First-principles data

1. monoclinic Y8C6I9 (C2/m, monoclinic): r2SCAN+rVV10 ωp,max/ωp,mid 5.2
2. rhombohedral Lu2Te (R-3m, rhombohedral): r2SCAN+rVV10 volume per atom 28.9 Å^3/atom